{"compound": "GeHgLi2O4", "space_group": "C2221", "method": "DFT-PBEsol", "longest Hg bond length in the first coordination shell [Å]": 2.292}
{"compound": "Cd7HgS8", "space_group": "Cm", "system": "+1% biaxial strain in the (010) plane", "method": "DFT-PBEsol", "longest Hg bond length in the first coordination shell [Å]": 2.557, "εzz (z normal to the (010) plane) [%]": -1.122}